With r2SCAN meta-GGA, we obtain for an O atom (bonded to 1 In, 1 Ga and 1 Zn; 2.59 Å from the defect) at interstitial H (charge -1; as H on metal; nearest metals Ga at 1.6 Å, In at 2.0 Å, Zn at 3.0 Å, Ga at 3.1 Å and In at 3.5 Å) in amorphous In-Ga-Zn oxide (In:Ga:Zn = 2:3:1) (remark: such values missed their lab check; a learned potential made the glass; usually not the lowest form at this charge; includes a lasting rearrangement of the glass) a C_Q(¹⁷O) of 4.45 MHz and an asymmetry parameter of the nuclear quadrupole interaction of 0.51.

Calculations on an O atom (bonded to 1 In and 2 Ga; 2.63 Å from the defect) (the higher in coupling of 2 such) at an O vacancy holding two H (charge 0; as two H on metals; the missing O was bonded to 3 Ga; nearest metals Ga at 1.9 Å, Ga at 2.3 Å, Ga at 2.4 Å, Ga at 2.9 Å and Ga at 3.0 Å) in a-InGaO (In:Ga = 1:2) with LAK on r2SCAN geometries (remark: such values missed their lab check; a learned potential made the glass) yield a C_Q(¹⁷O) of 3.87 MHz.

With LAK on r2SCAN geometries, we obtain for an O atom (bonded to 2 Ga and 1 Zn; 3.96 Å from the defect) at interstitial H (charge -1; as H on metal; nearest metals Zn at 1.6 Å, Ga at 1.8 Å, Ga at 2.7 Å, Ga at 2.8 Å and Ga at 2.8 Å) in a-GaZnO (Ga:Zn = 5:1) (remark: such values missed their lab check; a learned potential made the glass; usually not the lowest form at this charge) a C_Q(¹⁷O) of 4.43 MHz.

With HSE06 on r2SCAN geometries, we obtain for an O atom (bonded to 2 In and 2 Ga; 2.54 Å from the defect) at an O vacancy with one H 4.3 Å away (charge -1; as H on metal; the missing O was bonded to 1 In and 2 Ga; the metals nearest to the vacant site are Ga at 1.6 Å, Ga at 1.7 Å, In at 1.8 Å, Ga at 2.7 Å and Ga at 4.2 Å) in amorphous In-Ga oxide (In:Ga = 1:1) (remark: such values missed their lab check; a learned potential made the glass; metals trap two of the electrons, and in HSE06 such forms are almost never as stable as charge +1; the sign means little, as η is near 1) a C_Q(¹⁷O) of -2.68 MHz.

With HSE06 on r2SCAN geometries, we obtain for an O atom (bonded to 1 In and 2 Zn at 1.88 to 2.04 Å) in In-Ga-Zn oxide (amorphous, 2:1:3 metal atomic ratio) (defect-free quenched configuration #5) (remark: such values missed their lab check; a learned potential made the glass) a C_Q(¹⁷O) of 5.04 MHz.

With r2SCAN meta-GGA, we obtain for an O atom (bonded to 4 In; 3.61 Å from the defect) at an O vacancy (charge +2; the missing O was bonded to 3 In and 1 Zn; nearest metals In at 2.3 Å, In at 2.5 Å, In at 2.6 Å, In at 2.8 Å and Zn at 2.9 Å) in amorphous In-Zn oxide (In:Zn = 2:1) (remark: such values missed their lab check; a learned potential made the glass; includes a lasting rearrangement of the glass) a C_Q(¹⁷O) of 2.13 MHz and an asymmetry parameter of the nuclear quadrupole interaction of 0.84.

Calculations on an O atom (bonded to 3 Ga; 2.69 Å from the defect) at an O vacancy with one H 2.5 Å away (charge -1; as H on metal; the missing O was bonded to 1 Ga and 2 Zn; the metals nearest to the vacant site are Ga at 1.6 Å, Zn at 1.7 Å, Zn at 2.2 Å, Ga at 2.9 Å and Ga at 3.3 Å) in a-GaZnO (Ga:Zn = 1:1) with HSE06 on r2SCAN geometries (remark: such values missed their lab check; a learned potential made the glass; metals trap two of the electrons) yield a C_Q(¹⁷O) of 4.78 MHz.

Calculations on an O atom (bonded to 2 In and 2 Zn; 3.15 Å from the defect) at an O vacancy holding one H (charge -1; as H on metal; the missing O was bonded to 3 In and 1 Zn; nearest metals In at 2.0 Å, In at 2.0 Å, Zn at 2.3 Å, In at 2.7 Å and Zn at 3.2 Å) in In-Ga-Zn oxide (amorphous, 4:2:3 metal atomic ratio) with HSE06 on r2SCAN geometries (remark: such values missed their lab check; a learned potential made the glass; it may ionize in a larger cell; metals trap two of the electrons, and in HSE06 such forms are almost never as stable as charge +1) yield a C_Q(¹⁷O) of 2.43 MHz.

With r2SCAN meta-GGA, we obtain for an O atom (bonded to 1 In and 3 Zn; 3.17 Å from the defect) at interstitial H (charge -1; as a hydroxyl; nearest metals Zn at 2.3 Å, Zn at 2.4 Å, Zn at 2.5 Å, Zn at 2.5 Å and Zn at 2.5 Å) in amorphous In-Zn oxide (In:Zn = 1:3) (remark: such values missed their lab check; a learned potential made the glass; it may ionize in a larger cell; metals trap two of the electrons, and in HSE06 such forms are almost never as stable as charge +1) a C_Q(¹⁷O) of 3.30 MHz and an asymmetry parameter of the nuclear quadrupole interaction of 0.49.

Calculations on an O atom (bonded to 1 In, 1 Ga and 1 Zn at 1.92 to 2.06 Å) in amorphous In-Ga-Zn oxide (In:Ga:Zn = 3:1:1) (defect-free, quenched sample 7) with r2SCAN meta-GGA (remark: such values missed their lab check; a learned potential made the glass) yield a C_Q(¹⁷O) of 4.17 MHz and an asymmetry parameter of the nuclear quadrupole interaction of 0.50.

With r2SCAN meta-GGA, we obtain for an O atom (bonded to 4 Zn at 1.98 to 2.02 Å) in a-InZnO (In:Zn = 1:2) (defect-free quenched configuration #5) (remark: such values missed their lab check; a learned potential made the glass) a C_Q(¹⁷O) of -2.51 MHz and an asymmetry parameter of the nuclear quadrupole interaction of 0.29.

Calculations on an O atom (bonded to 3 In and 1 Ga; 3.14 Å from the defect) at an O vacancy holding one H (charge +1; as H on metal; the missing O was bonded to 2 In and 2 Ga; nearest metals In at 1.9 Å, Ga at 2.0 Å, In at 2.1 Å, Ga at 2.9 Å and Ga at 3.6 Å) in a-InGaO (In:Ga = 2:1) with HSE06 on r2SCAN geometries (remark: such values missed their lab check; a learned potential made the glass; includes a lasting rearrangement of the glass) yield a C_Q(¹⁷O) of 3.33 MHz.